## KSiF6 (#166)
HSE06 hybrid DFT results
theoretical smallest direct band-gap energy E_g,dir: 0.42 eV

## K2Pa2PuSe6 (#12)
HSE06 hybrid DFT results
theoretical smallest direct band-gap energy E_g,dir: 0.53 eV

## Li4MnFe3(BO3)4 (P1)
HSE06 hybrid DFT results
theoretical smallest direct band-gap energy E_g,dir: 3.62 eV

## Sr2AlOsO6 (#225)
r2SCAN meta-GGA results
theoretical smallest direct band-gap energy E_g,dir: 0.96 eV
theoretical band gap with SOC: 0.54 eV

## RbSrInO3 (#63)
HSE06 hybrid DFT results
theoretical smallest direct band-gap energy E_g,dir: 3.56 eV
theoretical band gap with SOC: 3.55 eV

## BaHfSe3 (Cmcm)
HSE06 hybrid DFT results
theoretical smallest direct band-gap energy E_g,dir: 1.15 eV
theoretical band gap with SOC: 0.93 eV
theoretical direct gap E_g,dir with spin-orbit coupling included: 0.99 eV

## Ag6BiF12 (#2)
HSE06 hybrid DFT results
theoretical smallest direct band-gap energy E_g,dir: 1.01 eV
theoretical band gap with SOC: 0.98 eV

## CuZnPdO4 (#74)
HSE06 hybrid DFT results
theoretical smallest direct band-gap energy E_g,dir: 2.15 eV

## Sr2LaFe3O9 (#164)
HSE06 hybrid DFT results
theoretical smallest direct band-gap energy E_g,dir: 0.67 eV

## ZnFeI4 (#82)
HSE06 hybrid DFT results
theoretical smallest direct band-gap energy E_g,dir: 3.19 eV
theoretical band gap with SOC: 2.96 eV

## C13H11Cl2CuN3OS (#2)
HSE06 hybrid DFT results
theoretical smallest direct band-gap energy E_g,dir: 2.27 eV

## CsMo(AsO4)2 (#2)
HSE06 hybrid DFT results
theoretical smallest direct band-gap energy E_g,dir: 1.86 eV

## La2ZnPtO6 (R-3)
HSE06 hybrid DFT results
theoretical smallest direct band-gap energy E_g,dir: 3.45 eV
theoretical band gap with SOC: 3.46 eV
theoretical direct gap E_g,dir with spin-orbit coupling included: 3.46 eV

## C18H18N4O8S2Zn (#2)
HSE06 hybrid DFT results
theoretical smallest direct band-gap energy E_g,dir: 3.58 eV
theoretical band gap with SOC: 3.52 eV

## Na4PbSi2Se6 (#5)
HSE06 hybrid DFT results
theoretical smallest direct band-gap energy E_g,dir: 2.81 eV
theoretical band gap with SOC: 2.28 eV
theoretical direct gap E_g,dir with spin-orbit coupling included: 2.56 eV

## Rb2AgAsCl6 (#225)
HSE06 hybrid DFT results
theoretical smallest direct band-gap energy E_g,dir: 3.22 eV
theoretical band gap with SOC: 1.97 eV

## ordered Sr0.5Ca0.5Se (#123)
r2SCAN+rVV10 results
theoretical smallest direct band-gap energy E_g,dir: 2.52 eV

## Rb2AgIrCl6 (#225)
HSE06 hybrid DFT results
theoretical smallest direct band-gap energy E_g,dir: 2.20 eV
theoretical band gap with SOC: 2.05 eV
theoretical direct gap E_g,dir with spin-orbit coupling included: 2.05 eV

## KLaSiS4 (#11)
GW (G₀W₀@r2SCAN) results
theoretical smallest direct band-gap energy E_g,dir: 4.36 eV
QP weight at the VBM: 0.78
quasi-particle pole strength at the conduction band bottom: 0.80
theoretical band gap with SOC: 4.31 eV
theoretical direct gap E_g,dir with spin-orbit coupling included: 4.36 eV

## BiMn3O8 (#212)
HSE06 hybrid DFT results
theoretical smallest direct band-gap energy E_g,dir: 2.02 eV
theoretical band gap with SOC: 1.60 eV

## HfTa(AsO4)3 (#161)
HSE06 hybrid DFT results
theoretical smallest direct band-gap energy E_g,dir: 5.78 eV
theoretical band gap with SOC: 5.70 eV
theoretical direct gap E_g,dir with spin-orbit coupling included: 5.73 eV

## Sr4CoRuO8 (#65)
HSE06 hybrid DFT results
theoretical smallest direct band-gap energy E_g,dir: 2.66 eV

## La3CuO2S3 (#62)
HSE06 hybrid DFT results
theoretical smallest direct band-gap energy E_g,dir: 1.83 eV
theoretical band gap with SOC: 1.83 eV

## Ca3CdS4 (P4/mmm)
HSE06 hybrid DFT results
theoretical smallest direct band-gap energy E_g,dir: 2.84 eV
theoretical band gap with SOC: 2.55 eV

## SrMnF4 (#140)
HSE06 hybrid DFT results
theoretical smallest direct band-gap energy E_g,dir: 5.18 eV

## La2ZrN2Se2 (#139)
HSE06 hybrid DFT results
theoretical smallest direct band-gap energy E_g,dir: 1.56 eV
theoretical band gap with SOC: 1.49 eV

## 19H-SiC (P3m1)
GW (G₀W₀@r2SCAN) results
theoretical smallest direct band-gap energy E_g,dir: 4.48 eV
QP weight at the VBM: 0.80
quasi-particle pole strength at the conduction band bottom: 0.83
measured: SiC (3C, F-43m): smallest direct gap 6.0 eV (298 K)

## GdPtF7 (#14)
HSE06 hybrid DFT results
theoretical smallest direct band-gap energy E_g,dir: 4.68 eV
theoretical band gap with SOC: 4.48 eV

## SbPO4 (antimony phosphate) (#11)
GW (G₀W₀@r2SCAN) results
theoretical smallest direct band-gap energy E_g,dir: 7.02 eV
QP weight at the VBM: 0.81
quasi-particle pole strength at the conduction band bottom: 0.84
theoretical band gap with SOC: 6.59 eV
theoretical direct gap E_g,dir with spin-orbit coupling included: 6.96 eV

## C12H14CdI2N2 (#15)
HSE06 hybrid DFT results
theoretical smallest direct band-gap energy E_g,dir: 4.66 eV
theoretical band gap with SOC: 4.31 eV
theoretical direct gap E_g,dir with spin-orbit coupling included: 4.40 eV

## AcCuIrO5 (#2)
r2SCAN+U results
theoretical smallest direct band-gap energy E_g,dir: 0.51 eV

## CaGa2(SeO3)4 (#2)
HSE06 hybrid DFT results
theoretical smallest direct band-gap energy E_g,dir: 5.72 eV
theoretical band gap with SOC: 5.70 eV